Calculated properties

- Au2TiF6 in P-31m: PBEsol (remark: doubtful: the cell is unstable against strain in DFT) elastic constant C11 65.57 GPa, elastic constant C12 58.68 GPa, elastic constant C13 74.02 GPa, elastic constant C33 180.2 GPa, elastic constant C44 -35.76 GPa
- monoclinic PtCu$_{2}$Al$_{4}$ in C2/m, #12: r2SCAN+rVV10 density of states within about 0.2 eV of the Fermi level 0.338 states/eV per atom
- CsRbPdC2 in P3m1: r2SCAN bulk modulus 33 GPa
- U3O8 in P-62m, started as P-62m: OFR2 largest spin moment on one atom 0.720 μB